Calculated properties

r2SCAN + SOC run on PbZrS3 (Pnma) finished: undoped Seebeck coefficient with scattering by density of states (900 K) = -57 μV/K
HSE06 + SOC run on AgInTeSe (I2_12_12_1) finished: undoped Seebeck coefficient with scattering by density of states (600 K) = -676 μV/K, undoped Seebeck coefficient with scattering by density of states (900 K) = -445 μV/K